First-principles data

formula & space group & system & method & remark & result \\
\hline
CH$_{2}$CHC* → CHCHC* + H* on the Si-terminated Mo$_{5}$Si$_{3}$(110) surface & - & - & r2SCAN+rVV10//rev-vdW-DF2 & the same calculation in rev-vdW-DF2 missed its lab check & intrinsic activation energy of the surface step, from the adsorbed reactant 1.42 eV \\
OH-terminated m-HfO$_{2}$(001) (7.6 bridging OH nm⁻²) & - & N atom (bonded to 2 H and N, and to Hf of the surface; donating an H bond to O) of intact adsorbed N2H4, at a coverage of 0.95/nm² & r2SCAN+rVV10 & - & smallest bonded N–H distance 1.02 Å; longest N–H bond length 1.03 Å; nitrogen–nitrogen bond length 1.44 Å; adsorbate–surface N–Hf bond length 2.45 Å; H···O distance of the donated hydrogen bond 1.81 Å; perpendicular height above the outermost heavy atom of the adsorbate-free substrate 0.7 Å \\
DB_N (Si–N–Si site) in the vicinity of the SiO$_{2}$-on-Si$_{3}$N$_{4}$ interface & - & 6.6 Å into the amorphous Si3N4 from interface 2, total charge 0, reaction: N-H → bare N + H on a nearby anion & RPBE + transition-state theory with a kT/h prefactor & one path at one site in one model; not checked against measurements & base-10 logarithm of the zero-point-corrected forward rate in s⁻¹ at 125 °C -3.8; base-10 logarithm of the zero-point-corrected forward rate in s⁻¹ at 400 °C 3.3 \\
a free-standing (100) film of 6 cation layers cut from polar orthorhombic (Pca21) HfO2 & - & polar axis c, 1×2 cell, bare, doped with 2 Sm for Hf and 1 O vacancy per 51 Å² cell, dopants in the middle layers & r2SCAN on r2SCAN+rVV10 geometries & not checked against measurements; the doped film is only metastable; includes a rearrangement of a face & Sm solution energy with bixbyite Sm$_{2}$O$_{3}$ as source and monoclinic HfO$_{2}$ as sink 0.806 eV per Sm; absolute value of the change in the vacuum potential jump on dopant incorporation 0.71 eV \\
amorphous SiO$_{2}$ surface with 4.1 OH groups per nm² & - & band of the O-H stretch of weakly hydrogen-bonded OH bonded to Si (one mode per cell) at the reacting site after the step O-H* + (O)2Hf(C5H5)(NMe2)* → (O)3Hf(C5H5)* + HNMe2 (earlier: HfCp(NMe2)3 binds at O-H and loses NMe2 as HNMe2, then the grafted group loses NMe2 as HNMe2 to another O-H), 1.5 nm² surface cell & r2SCAN+rVV10 & not checked against measurements; one small patch, and a learned potential made the glass; the product may have lower forms & I$_{IR}$ per cell (E ⊥ surface) 5.8 km/mol \\
a-InZnO (In:Zn = 5:1) & - & O atom (bonded to 2 In and 2 Zn; 3.53 Å from the defect) at an O vacancy holding one H (charge +1; as H on metal; the missing O was bonded to 4 In; nearest metals In at 2.0 Å, In at 2.3 Å, In at 2.5 Å, In at 2.9 Å and Zn at 3.4 Å) & HSE06 on r2SCAN geometries & such values missed their lab check; a learned potential made the glass & ¹⁷O quadrupolar coupling constant C_Q 3.05 MHz \\
Al,W-codoped polar orthorhombic HfO$_{2}$ (Pca2₁) with 12.5% Al and 6.25% W on the cation sites & - & fully relaxed, single Hf$_{26}$Al$_{4}$W$_{2}$O$_{64}$ SQS & r2SCAN+rVV10 & - & volume per cation 32.72 Å³; mean polar shift of the anions from ideal fluorite positions 0.195 Å \\
PtCp adsorbed on Pt(111) & - & - & rev-vdW-DF2 & - & shortest platinum-platinum bond from adsorbate to surface 2.58 Å; r$_{max}$(Pt–C), adsorbate-internal bonds 2.26 Å; max. C-C bond length (adsorbate) 1.44 Å \\
unpassivated germanium (100) in the p(2×2) tilted-dimer structure & - & O atom (bonded to C and Al, and to Ge of the surface) of intact adsorbed AlMe2(OiPr), at a coverage of 0.78/nm² & r2SCAN+rVV10 & - & r(O-C) 1.46 Å; r(O-Al) 1.87 Å; adsorbate–surface O–Ge bond length 1.93 Å; perpendicular height above the outermost heavy atom of the adsorbate-free substrate 1.2 Å \\
amorphous 2:1:1 indium-gallium-zinc oxide & - & metal atom (of those within 4 Å) whose 1s level changes most at interstitial H (charge +1) & LAK ΔSCF on r2SCAN geometries & not checked against measurements; a learned potential made the glass; without the cell's charged background, about 0.2 eV higher per unit of positive charge; some sites include a lasting rearrangement of the glass & mean In 3d binding energy of the 11 sites bound to 5 O minus that of all In atoms in the defect-free film 0.22 eV \\
intermediate in the aqueous oxidation of the Ge-Si bond of Ge(OH)2-Si on an edge of a ten-atom cage cut from silicon and capped with H, as on a (100) face, with Si elsewhere (a cluster model of SiGe) by HO2⁻ & - & 3 further explicit waters, etchant at 1 mol/L, multistep oxidation; at this point: with the bond whole & ωB97M-V/SMD//B3LYP-D4 & - & Wiberg bond index (WBI) for the Ge-Si bond to the departing group 0.46; central Ge atomic charge (IAO) 0.60 e; intrinsic atomic orbital (IAO) charge of the departing silicon 0.51 e \\
initially bare Mo(110), then modified (added N: 4.8 per nm²) & - & recoil ejection of N from the surface, kick along the outward normal to the N atom, which has 3 N-Mo bonds to the surface and is outermost, 0.84 nm² cell at 0 K & r2SCAN molecular dynamics & not checked against measurements & estimated residual outward kinetic energy of N after escape, for a recoil energy of 7.613 eV 0.13 eV; estimated residual outward kinetic energy of N after escape, for a recoil energy of 10.32 eV 3.01 eV \\
corundum (Al$_{2}$O$_{3}$) & - & defect pair of a germanium atom occupying an aluminum lattice site and an oxygen interstitial, charge 0, spin 1/2, about C1 symmetry, nucleus: O with 4 Al at 1.82 to 1.99 Å, 2.16 Å from the atom with the most spin & HSE & this charge is never the stable one & ¹⁷O principal hyperfine coupling constant (smallest in magnitude) -22.0 MHz; oxygen-17 hyperfine interaction tensor eigenvalue with the middle absolute value -22.1 MHz; largest-magnitude principal value of the ¹⁷O hyperfine tensor -45.8 MHz; core-polarization contribution to the ¹⁷O isotropic hyperfine coupling constant 5.91 MHz \\
IrAl & Pm$\bar{3}$m, #221 & randomly placed F atoms on Ir sites, 11.8 defects per 100 lattice sites, i.e. 24% of the Ir sublattice & r2SCAN on PBEsol geometries & the lattice partly rebuilt itself on relaxing; not fully relaxed & density of states at the Fermi level 0.21 states/(eV atom) \\
OH-terminated m-ZrO$_{2}$($\bar{1}$11) (4.5 bridging OH nm⁻²) & - & surface O atom (bonded to 3 Zr, and to Hf of the adsorbate; 1.3 Å below the adsorbate-free surface's top heavy atom) beside the adsorbed product of the step O-H* + O-HfCl3* → (O)2HfCl2* + HCl (earlier: HfCl4 binds at O-H and loses Cl as HCl), at a coverage of 0.75/nm² & r2SCAN+rVV10 & the product may have lower forms & smallest bonded O–Zr distance 2.14 Å; longest O–Zr bond length 2.25 Å; d(O–Hf_ads) 2.29 Å \\
reaction Rh(EtCp)(chd)* → Rh(chd)* + (EtCp)* on Rh(111) precovered with 7.6 O per nm² & - & 1.57 nm² cell, chd: 1,3-cyclohexadiene & harmonic transition-state theory on RPBE//rev-vdW-DF2 & the layer has a lower arrangement that the search missed; counts from the reactant's rearranged layer; the top may be too high, as its layer is in a higher form than the reactant's; the search may have missed a lower arrangement of the layer; any barrier to entering the layer is left out; DFT didn't follow the whole path; may be too fast, as any rise to the separated fragments isn't counted & log10 of the unblocked reaction probability per gas-surface encounter at 300 °C (no blocking by the layer) -25.6 \\
N$_{2}$H$_{4}$(ads) on Cl-precovered Ir(111) with an Cl areal density of 7.8 × 10^14 cm⁻² & - & supercell area of 1.03 nm² & optB88-vdW//rev-vdW-DF2 & the same calculation in rev-vdW-DF2 missed its lab check on clean surfaces; the layer rearranges into a higher form than its reference, and a lower one may exist; the search may have missed a lower arrangement of the layer & adsorption energy ΔE$_{ads}$ (exothermic negative) -2.22 eV; change in E$_{ads}$ with respect to the pristine surface (positive = less strongly bound) -0.57 eV \\
amorphous 1:1:2 indium-gallium-zinc oxide & - & O atom (bonded to 2 In and 1 Zn; 3.69 Å from the defect) at an O vacancy with one H 4.3 Å away (charge -1; as H on metal; the missing O was bonded to 2 In and 2 Zn; the metals nearest to the vacant site are In at 1.7 Å, Zn at 1.9 Å, Zn at 2.0 Å, Zn at 2.6 Å and Zn at 3.3 Å) & HSE06 on r2SCAN geometries & such values missed their lab check; a learned potential made the glass; it may ionize in a larger cell; metals trap two of the electrons, and in HSE06 such forms are almost never as stable as charge +1; includes a lasting rearrangement of the glass; the sign means little, as η is near 1 & ¹⁷O quadrupolar coupling constant C_Q -3.06 MHz \\
rhombohedral BaTiO$_{3}$ & R3m, #160 & manganese atom occupying a barium lattice site, under the most favourable growth conditions for the dopant, Δμ_Mn = -1.58 eV and Δμ_Ba = -4.31 eV relative to the elemental phases & r2SCAN with HSE06 band edges & not checked against measurements & defect formation energy of the +5 charge state for E$_{F}$ at the valence band edge -3.58 eV; defect formation energy of the +4 charge state for E$_{F}$ at the valence band edge -3.88 eV; defect formation energy of the +2 charge state for E$_{F}$ at the valence band edge -1.90 eV; defect formation energy of the +1 charge state for E$_{F}$ at the valence band edge -1.10 eV; midgap formation energy 0.88 eV \\
extra F atom at an interstitial site near the amorphous HfO$_{2}$/amorphous InGaZn$_{4}$O$_{7}$ interface & - & distance to interface 2 = 0.4 Å, in a-InGaZn$_{4}$O$_{7}$, CN(Hf) = 2 at q = +1, CN(Hf) = 1 at q = -1 & TASK & one site in one model; a metastable level in HSE06; the glass itself may hold the carrier; includes a wider rearrangement of the stack; the defect moves or rebonds away from this site; not converged with the cell's size; its depth differs with its charge; the same calculation in HSE06 missed its lab check & (0/-1) charge transition level above the a-InGaZn$_{4}$O$_{7}$ VBM 0.14 eV \\
C & Fd-3m & Al on C's site next to a vacancy of C, charge -1, spin 1, about D3d symmetry, nucleus: C with 4 C at 1.52 to 1.55 Å, 1.52 Å from the atom with the most spin, mean of 6 alike & r2SCAN on HSE06 geometries & - & Voronoi atomic spin population ρ -0.003 electrons \\
NiAl & Pm$\bar{3}$m, #221 & C-O pair (C off-centre on a vacant Ni site and O off-centre on a vacant Ni site), CsCl structure, supercell of 108 sites, pair distance 2.73 Å vs 2.86 Å between their ideal sites, no common host neighbours, C with 1 Ni and 4 Al neighbours, O with 4 Al & r²SCAN & - & excess relaxation volume of the pair over the two separated defects combined -1.9 Å³; maximum host-atom displacement 0.29 Å; net Bader charge of carbon -2.41 e; shortest carbon-nickel distance 1.90 Å; distance of the carbon atom from its nominal lattice position 1.25 Å; net Bader charge of oxygen -1.79 e \\
gas-phase protonolysis NiCl$_{2}$ + CH$_{3}$CH(CH$_{3}$)OH → Ni(CH$_{3}$CH(CH$_{3}$)O)Cl + HCl & - & - & ωB97X-D3(BJ) & - & length of the new nickel–oxygen bond in the first reaction product 1.70 Å; Mayer bond index for the Ni-O bond formed in the first product 1.09; Hirshfeld charge of Ni in the first product 0.39 e; interatomic distance R(H-Cl) of the newly created bond in the second product 1.28 Å; second-product Mayer bond order for the newly created H–Cl bond 0.99 \\
2H-AlN & - & defect pair of a calcium atom occupying an aluminum lattice site and a zinc atom occupying an aluminum lattice site, charge -1, spin 1/2, about Cs symmetry, nucleus: Ca with 5 N at 2.18 to 2.89 Å, part of the defect, 2.19 Å from the atom with the most spin & HSE & - & ⁴³Ca quadrupolar coupling constant C$_{Q}$ -2.58 MHz; EFG asymmetry parameter η 0.83; Voronoi atomic spin population ρ 0.043 electrons; l = 0 projected spin population in the atom's PAW sphere 0.005 electrons; integrated p spin density inside the atomic PAW sphere 0.012 electrons; d contribution to the site's PAW-sphere spin magnetisation 0.029 electrons \\
F$_{2}$ adsorbed on fluorinated bixbyite In$_{2}$O$_{3}$(111) with 3.4 bridging F per nm² & - & coverage 0.56 per nm², reacted: split into 2 × F (on In), 1 F-F bond opened & HSE06-D3//r2SCAN+rVV10 & not checked against measurements; other products may be lower & reactive chemisorption energy, gas-phase reference (negative = exothermic) -3.14 eV \\
interstitial Mg in amorphous CaMgSi$_{2}$O$_{6}$ & - & Fermi level in the centre of the gap & DD-PBE0 on r2SCAN geometries & not checked against measurements; a learned potential made the glass & minimum-energy charge state q 2 e \\
GaSb & F-43m & Be on Ga's site at the Sb core of the 90° Shockley partial, Burgers vector 1/6⟨112⟩, line along ⟨110⟩, glide plane (111), core structure: glide set, with the double-period reconstruction, one defect per 17.3 Å of line & r²SCAN & - & d$_{NN}$(Be), bulk, q = -1 2.48 Å; Löwdin atomic charge on Be in the bulk (q = -1) 1.29 e \\
amorphous ZrSiO4 & - & reaction Si-O + H2 → Si-H + H-O of one molecule with one Si-O bond, lowest found in a search over such bonds & r2SCAN+rVV10 & barely checked against measurements; a learned potential made the glass; probably about 0.2 eV too low, to judge by coupled cluster on molecules; the search is unsure in glasses with a metal; the attacked bond doesn't fully break & saddle-point energy (isolated molecule + pristine glass taken as zero) 1.34 eV \\
the gas-phase silylation MoHCp(CO)3 + Si2H6 → Mo(SiH3)Cp(CO)3 + SiH4 & - & - & transition-state theory with Eckart tunneling on ωB97M-V//ωB97X-D3(BJ) & not checked against measurements & log₁₀ of the rate coefficient in cm³ molecule⁻¹ s⁻¹ at 100 °C in the high-pressure limit -53.9; log₁₀ of the rate coefficient in cm³ molecule⁻¹ s⁻¹ at 200 °C in the high-pressure limit -45.7; log₁₀ of the rate coefficient in cm³ molecule⁻¹ s⁻¹ at 300 °C in the high-pressure limit -40.3; log₁₀ of the rate coefficient in cm³ molecule⁻¹ s⁻¹ at 400 °C in the high-pressure limit -36.4 \\
gaseous Rh(OAc)2 & - & name: bis(acetato)rhodium & binary-encounter-Bethe (BEB) theory on G0W0 levels//ωB97X-D3(BJ) & not checked against measurements & peak value of the total electron ionisation cross-section Q$_{ion}$ 22.0 Å²; electron kinetic energy at the ionisation cross-section peak (E$_{peak}$) 86 eV \\
amorphous SiO2 on monolayer MoS2 & - & O atom (bonded to 3 Si at 1.76 to 1.80 Å; 4.4 Å from the defect's centre; 5.5 Å into the amorphous SiO2 from the interface) at an O vacancy (charge +2; 1.8 Å into the amorphous SiO2 from the interface) in a stack & PBEsol ΔSCF on HSE06+D3(BJ) geometries & atoms' shifts narrowly missed their lab check; one small model of the interface; includes a wider rearrangement of the stack & E$_{B}$(O 1s, with defect) − E$_{B}$(O 1s, same atom without defect) 3.15 eV; initial-state O 1s binding energy shift relative to the same atom in the defect-free structure 3.65 eV; contribution of final-state screening to the oxygen 1s XPS shift compared with the same atom without the defect -0.50 eV \\
bare Cu(100) surface & - & O atom (in OH; bonded to H, and to 4 Cu of the surface; one of 2 alike) of reacted H2O2 (split into 2 × OH (on Cu)), at a coverage of 0.99/nm² & RPBE ΔSCF on r2SCAN+rVV10 geometries & other products may be lower & binding energy of the O 1s photoemission line (zero at the Fermi level, calibrated using one measured line) 531.39 eV \\